Computed values

Within DFT-r2SCAN, Au2AgIn2Sn (R3m) is found to have a lattice parameter along the a axis of 4.604 Å, a c-axis length of 22.62 Å, a density of 10.20 g/cm^3, an average nearest-neighbor distance of 2.787 Å, a shortest bond length from Sn to its first coordination sphere of 2.768 Å and a longest Sn bond length in the first coordination shell of 3.322 Å.
Cu3CoPt2Ni2 (Pmmm) was studied in PET-OMat-S (machine-learned potential), where its bulk modulus equals 180 GPa.
Within rev-vdW-DF2, HfPt2S6 (P-31m) is found to have a bulk modulus of 36 GPa.
Within MACE-MPA-0 (machine-learned potential), Al2Rh3Mo (P4/mmm) (under uniaxial strain of -1.5% in the [001] direction) is found to have a volume per atom of 14 Å³ per atom.